Sn₃Si₃Bi (P-3m1) was studied in r2SCAN meta-GGA, where its calculated electronic band gap equals 0.0 eV.

GdCu₃O₃ (gadolinium copper oxide) (P2/c) was studied in r2SCAN meta-GGA, where its mass density equals 6.77 g/cc, its energy above the convex hull of competing phases equals 53 meV/atom and its cohesive energy equals 5.07 eV/atom.

Within r2SCAN meta-GGA, the (0001) surface of Mn2Co3Ge (R-3m) is found to have a WF of 4.2 eV.

Cu5C2S (P1) was studied in r2SCAN meta-GGA, where its mass density equals 6.02 g/cc, its energy above the convex hull of competing phases equals 59 meV/atom, its cohesive energy equals 4.73 eV/atom and its density of states at the Fermi level equals 0.26 per eV per atom.

Within DFT (PBEsol), intermetallic Pd₂NiIn (Fm-3m) is found to have a net magnetic moment μ of 0.0 μB/atom.

Within r2SCAN+rVV10, AlGeSe (R-3m) is found to have a bulk elastic modulus of 37 GPa.

Within r2SCAN+U+rVV10, NiSbO(PO4) (P21/c) is found to have a formation enthalpy of -1.9 eV/atom.

the (102) intermetallic WNiBe surface (Pnma) (nonmagnetic calculation) was studied in r2SCAN meta-GGA, where its γ_surf equals 3.4 J/m².